{"formula": "YCrSnO5", "sg": "P-1", "xc": "PBE+U", "lattice constant a [Å]": 5.653, "unit-cell parameter b [Å]": 6.571, "lattice parameter c [Å]": 7.333}
{"formula": "Ba2TiZrO6", "sg": "P4/mmm", "case": "at 3 GPa", "xc": "DFT-PBEsol", "lattice constant a [Å]": 4.074, "lattice parameter c [Å]": 8.085, "D_calc [g/cm³]": 6.309, "average nearest-neighbour interatomic distance [Å]": 2.162, "distance from zirconium to the closest atom in its first coordination shell [Å]": 2.037, "first-shell Zr bond distance (max.) [Å]": 2.109}
{"formula": "TiPtSiGe", "sg": "Pmn2_1", "xc": "DFT-r2SCAN", "lattice constant a [Å]": 3.598, "unit-cell parameter b [Å]": 5.564, "lattice parameter c [Å]": 6.364, "D_calc [g/cm³]": 8.957, "average nearest-neighbour interatomic distance [Å]": 2.554, "distance from germanium to the closest atom in its first coordination shell [Å]": 2.558}
{"formula": "ordered Ta5Ge1.5Si1.5", "sg": "Fmm2", "case": "[001] axis strained uniaxially by +3%", "xc": "DFT-PBE", "lattice constant a [Å]": 5.139, "unit-cell parameter b [Å]": 14.11, "lattice parameter c [Å]": 14.72, "D_calc [g/cm³]": 13.14, "average nearest-neighbour interatomic distance [Å]": 2.643, "distance from tantalum to the closest atom in its first coordination shell [Å]": 2.566}